DFT results

crystal	symmetry	method	result
Li2TlSbBr6	R-3	r2SCAN+rVV10	energy separation ΔE to the next valence band 1.32 eV
NbCo₄Al₅	P4/mmm	r²SCAN	enthalpy of formation -0.5 eV per atom
Cm₂SnS₅	Pbam	r²SCAN	energy above the convex hull 0.0 meV/atom; cohesive energy 4.81 eV per atom; ρ_calc 7.42 g cm⁻³; net magnetisation 0.00 μB per formula unit; ΔHf (incl. SOC) -1.587 eV per atom
strontium niobium oxynitride	Ima2	r²SCAN	energy above the convex hull 10 meV/atom; cohesive energy 6.28 eV per atom; ρ_calc 5.71 g cm⁻³